With r²SCAN+rVV10, we obtain for the etch step *Ta + *F → TaF(g) (the Ta is an adatom, and takes F from the terrace) on Ta(110) with a terrace F density of 0.8 per nm² (1.23 nm² surface cell) a transition-state Bader charge of the reacting F atom of -0.82 e.